First-principles data

Zr2TaAlC2 [P63/mmc] | r2SCAN | net magnetic moment 0.00 μB per atom
tetragonal Al$_{3}$Co$_{5}$ [P4/mmm], double counting: fixed, kelvin: 600 | r2SCAN+DMFT at 600 K with a fixed double counting | magnetic ions' share of the states at the poorer edge of the gap by DMFT, taken as 0 if there is no gap or a wide band sets it 0.00 %